lead uranate (PbUO4) (Pbcm) by r²SCAN+rVV10 → volumetric mass density 9.36 g/cm3, formation energy with respect to competing phases -62 meV/atom, cohesive energy (E_coh) 6.11 eV/atom
B1 C36 Ga11 N12 Si36 (Cm) by HSE06 → theoretical band gap E_g 3.63 eV
Cs2SnTe4 (Pnma) by HSE06 → theoretical minimum direct band gap 1.25 eV, theoretical band gap including spin-orbit coupling 1.12 eV
In2 S3 Te1 Zn1 (P2/m) by HSE06 → theoretical band gap E_g 1.65 eV
Fe7 In1 N2 (Fm-3m), double counting: fixed, kelvin: 600 by r²SCAN+DMFT at 600 K with a fixed double counting → minimum of the magnetic-ion character at the VBM and at the CBM (DMFT, 0 if gapless or if the gap is set by a wide band) 0.00 %
C1 Se1 Y2 (R-3m) by r²SCAN+rVV10 → volumetric mass density 5.57 g/cm3, formation energy with respect to competing phases -50 meV/atom, cohesive energy (E_coh) 6.21 eV/atom
Cs1 Mo6 Se7 (R-3) by r2SCAN → volume per atom 24.6 A^3/atom
B2 TiBe by r²SCAN+rVV10 → ΔE_f -0.16 eV/atom
Al1 As1 Cd1 Se1 (R3m) by HSE06 → ΔE_f -0.67 eV/atom
B1 Ga3 N4 (Cm) by an optimally tuned hybrid (PBE-based) → tuned percentage of short-range HF exchange 21.6 %, position variance ⟨r²⟩ − ⟨r⟩² of the tuning Wannier function 1.89 Å²
Ca1 P2 Sr2 (111) (Cmc21) by r2SCAN → surface formation energy 0.73 J m-2
inverse perovskite La3InO (111) by r²SCAN+rVV10 → work function Φ 3.26 eV